Crystal  Symmetry  Case  Theory  Remark  Top optical phonon [cm-1]
stannite Cu2HgGeS4  I-42m  -  optPBE-vdW  without LO-TO splitting  341
Hf2PtSe3STe2  Cm  +2% biaxial strain in the (001) plane  rVV10  without LO-TO splitting  333